Simulation summary

Within DFT (PBEsol), Cs3 Rb1 Te2 (P4̄m2, tetragonal) is found to have a C13 of 8.13 GPa, a C33 of 18.55 GPa, a C44 of 4.12 GPa, a Poisson's ratio (Voigt–Reuss–Hill average) of 0.328, a longitudinal sound velocity vl (polycrystalline) of 2.185 km/s and a polycrystalline shear wave velocity of 1.105 km/s.

AgTlGeBr6 (P312) was studied in hybrid DFT (HSE06), where its C13 equals 8.91 GPa, its C33 equals 13.84 GPa, its C44 equals 5.33 GPa, its Poisson's ratio (Voigt–Reuss–Hill average) equals 0.364, its longitudinal sound velocity vl (polycrystalline) equals 2.040 km/s and its polycrystalline shear wave velocity equals 0.943 km/s.

Within DFT (PBEsol), Hf2 S1 Sb1 (R3m, rhombohedral) is found to have a C13 of 112.1 GPa, a C33 of 213.6 GPa, a C44 of 89.66 GPa, a direction-averaged ωp of 4.939 eV, a basal-plane Drude plasma energy ħω_p of 4.923 eV and a c-axis unscreened plasma energy of 4.969 eV.

As1 O6 Sb1 Sc2 (R3m, rhombohedral) was studied in DFT (PBEsol), where its C13 equals 49.46 GPa, its C33 equals 98.09 GPa, its C44 equals 22.58 GPa, its Poisson's ratio (Voigt–Reuss–Hill average) equals 0.338, its longitudinal sound velocity vl (polycrystalline) equals 5.459 km/s and its polycrystalline shear wave velocity equals 2.701 km/s.

Within rVV10, Ag1 Al1 Te2 (P4̄m2, tetragonal) is found to have a C13 of 37.41 GPa, a C33 of 59.52 GPa, a C44 of 18.42 GPa, a Poisson's ratio (Voigt–Reuss–Hill average) of 0.353, a longitudinal sound velocity vl (polycrystalline) of 3.519 km/s and a polycrystalline shear wave velocity of 1.679 km/s.

Within DFT (PBEsol), Co1 Pt1 Ta1 Zn1 (I4̄m2, tetragonal) is found to have a C13 of 194.2 GPa, a C33 of 370.4 GPa, a C44 of 97.94 GPa and a Poisson's ratio (Voigt–Reuss–Hill average) of 0.364.

O1 S1 Sr1 Zn1 (P6₃mc, hexagonal) was studied in DFT (PBEsol), where its C13 equals 47.97 GPa, its C33 equals 93.62 GPa, its C44 equals 33.61 GPa, its Poisson's ratio (Voigt–Reuss–Hill average) equals 0.301, its longitudinal sound velocity vl (polycrystalline) equals 5.045 km/s and its polycrystalline shear wave velocity equals 2.694 km/s.

Mo1 Pt3 (P4/mmm, tetragonal) was studied in DFT (r2SCAN), where its C13 equals 206.7 GPa, its C33 equals 412.3 GPa, its C44 equals 101.8 GPa, its Poisson's ratio (Voigt–Reuss–Hill average) equals 0.326, its longitudinal sound velocity vl (polycrystalline) equals 4.777 km/s and its polycrystalline shear wave velocity equals 2.429 km/s.

Cd2 Hg1 Te4 Zn1 (P3m1, trigonal) was studied in HISS, where its C13 equals 28.24 GPa, its C33 equals 85.05 GPa, its C44 equals 15.16 GPa, its Poisson's ratio (Voigt–Reuss–Hill average) equals 0.325, its longitudinal sound velocity vl (polycrystalline) equals 3.307 km/s and its polycrystalline shear wave velocity equals 1.685 km/s.

Within DFT (PBEsol), Ga1 Pd1 Rh2 (I4/mmm, tetragonal) is found to have a C13 of 202.2 GPa, a C33 of 280.4 GPa, a C44 of 119.6 GPa, a direction-averaged ωp of 4.178 eV, a basal-plane Drude plasma energy ħω_p of 4.316 eV and a c-axis unscreened plasma energy of 3.885 eV.

Sr2SI2 (P-3m1) was studied in rVV10, where its C13 equals 13.38 GPa, its C33 equals 32.02 GPa, its C44 equals 8.36 GPa and its Poisson's ratio (Voigt–Reuss–Hill average) equals 0.285.

Na1 S1 Tl1 (P3m1, trigonal) was studied in DFT (PBEsol), where its C13 equals 11.16 GPa, its C33 equals 26.39 GPa, its C44 equals 5.84 GPa, its Poisson's ratio (Voigt–Reuss–Hill average) equals 0.303, its longitudinal sound velocity vl (polycrystalline) equals 2.305 km/s and its polycrystalline shear wave velocity equals 1.226 km/s.

Mg4 S1 Te3 (P3m1, trigonal) was studied in DFT (PBEsol), where its C13 equals 28.96 GPa, its C33 equals 60.07 GPa, its C44 equals 10.19 GPa, its Poisson's ratio (Voigt–Reuss–Hill average) equals 0.363, its longitudinal sound velocity vl (polycrystalline) equals 3.959 km/s and its polycrystalline shear wave velocity equals 1.837 km/s.

Hf1 Hg1 N2 (R3̄m, rhombohedral) was studied in DFT (PBEsol), where its C13 equals 95.05 GPa, its C33 equals 498.6 GPa, its C44 equals 9.33 GPa and its Poisson's ratio (Voigt–Reuss–Hill average) equals 0.371.

Within hybrid DFT (HSE06), Al2 Au1 Nb1 (P4/mmm, tetragonal) is found to have a C13 of 100.5 GPa, a C33 of 238.2 GPa, a C44 of 68.93 GPa, a Poisson's ratio (Voigt–Reuss–Hill average) of 0.288, a longitudinal sound velocity vl (polycrystalline) of 5.370 km/s and a polycrystalline shear wave velocity of 2.928 km/s.

Within rev-vdW-DF2, Al1 Si1 Te1 (R3̄m, rhombohedral) is found to have a C13 of 10.86 GPa, a C33 of 42.04 GPa, a C44 of 13.02 GPa and a Poisson's ratio (Voigt–Reuss–Hill average) of 0.227.

HfIr2Zn (P4/mmm) was studied in DFT (PBEsol), where its C13 equals 203.8 GPa, its C33 equals 308.3 GPa, its C44 equals 112.4 GPa, its direction-averaged ωp equals 3.748 eV, its basal-plane Drude plasma energy ħω_p equals 3.517 eV and its c-axis unscreened plasma energy equals 4.171 eV.

Within DFT (PBEsol), NbZn2Al (P4/mmm) is found to have a C13 of 86.87 GPa, a C33 of 236.8 GPa, a C44 of 103.9 GPa, a direction-averaged ωp of 4.866 eV, a basal-plane Drude plasma energy ħω_p of 4.897 eV and a c-axis unscreened plasma energy of 4.804 eV.

Within DFT (LDA), Al1 Ga1 La1 (P6̄m2, hexagonal) is found to have a C13 of 42.24 GPa, a C33 of 97.85 GPa, a C44 of 61.56 GPa, a Poisson's ratio (Voigt–Reuss–Hill average) of 0.198, a longitudinal sound velocity vl (polycrystalline) of 5.121 km/s and a polycrystalline shear wave velocity of 3.144 km/s.

Co1 Lu6 O12 (R3̄, rhombohedral) was studied in DFT (PBEsol), where its C13 equals 105.1 GPa, its C33 equals 274.4 GPa, its C44 equals 65.26 GPa, its highest spin magnetic moment among all atomic sites equals 1.408 μB, its Poisson's ratio (Voigt–Reuss–Hill average) equals 0.327 and its longitudinal sound velocity vl (polycrystalline) equals 5.205 km/s.

Within hybrid DFT (HSE06), Au1 Hf1 Pt2 (I4/mmm, tetragonal) is found to have a C13 of 174.0 GPa, a C33 of 335.8 GPa, a C44 of 114.1 GPa, a Poisson's ratio (Voigt–Reuss–Hill average) of 0.313, a longitudinal sound velocity vl (polycrystalline) of 4.251 km/s and a polycrystalline shear wave velocity of 2.218 km/s.

Within DFT (PBEsol), La1 O2 S1 Sc1 (P4mm, tetragonal) is found to have a C13 of 71.42 GPa, a C33 of 111.5 GPa, a C44 of 21.35 GPa, a Poisson's ratio (Voigt–Reuss–Hill average) of 0.329, a longitudinal sound velocity vl (polycrystalline) of 5.707 km/s and a polycrystalline shear wave velocity of 2.880 km/s.

Within DFT (PBEsol), K1 Li1 Mg1 Te2 (P3m1, trigonal) is found to have a C13 of 12.37 GPa, a C33 of 36.65 GPa, a C44 of 13.96 GPa, a Poisson's ratio (Voigt–Reuss–Hill average) of 0.258, a longitudinal sound velocity vl (polycrystalline) of 3.428 km/s and a polycrystalline shear wave velocity of 1.956 km/s.

MgBeZn2O4 (I-42m) was studied in DFT (PBEsol), where its C13 equals 135.1 GPa, its C33 equals 181.8 GPa, its C44 equals 91.10 GPa, its Poisson's ratio (Voigt–Reuss–Hill average) equals 0.334, its longitudinal sound velocity vl (polycrystalline) equals 7.099 km/s and its polycrystalline shear wave velocity equals 3.543 km/s.